DFT results

Q: What does SevenNet-0 (machine-learned potential) give for PdNiGeSi (space group Pm) ((001) in-plane biaxial strain of +3%) (remark: doubtful: it relaxed to a cell whose proportions differ from the given one's by over 8%)?
A: The E_strain is 9.120 meV/atom and the average in-plane stress (tensile positive) is 3.245 GPa.

Task: estimate the r2SCAN+rVV10 result for TaVMoO8 (space group Cm) (-2% uniaxial strain parallel to [001]).
Answer: conduction-band effective mass 1.17 m0

Task: estimate the MEAM (force field) result for hcp iron (space group P6_3/mmc) (+1.5% (0001) biaxial strain, out-of-plane dimension fixed).
Answer: lowest optical-branch frequency at the BZ center (negative for an imaginary mode) 126.3 cm-1

Task: estimate the DFT (PBEsol) result for a freestanding sheet of cupric oxide (in-plane uniaxial ε = +2.4%, ⊥ shortest lattice translation) (remark: doubtful).
Answer: E_strain 3.827 meV/atom

Q: What does MACE-MPA-0 (machine-learned potential) give for RhCuAl4 (space group P4/mmm)?
A: The elastic constant C44 is 48.80 GPa.

Q: What does PW91 give for Pb2RuSnO6 (space group P4/mmm) (remark: doubtful: it includes the strain energy of another functional's geometry)?
A: The formation energy is -1.11 eV atom⁻¹.

Q: What does PET-OMAD-S (machine-learned potential) give for ScIn2AlN4 (space group P4mm) (+2.4% uniaxial strain along [110], other dimensions held)?
A: The E_strain is 6.016 meV/atom and the axial stress under uniaxial loading (tensile positive) is 6.721 GPa.

Task: estimate the BLYP result for 2H-silicon carbide.
Answer: calculated band gap 2.71 eV
Measurements on it find a band gap of 3.2 eV (2H).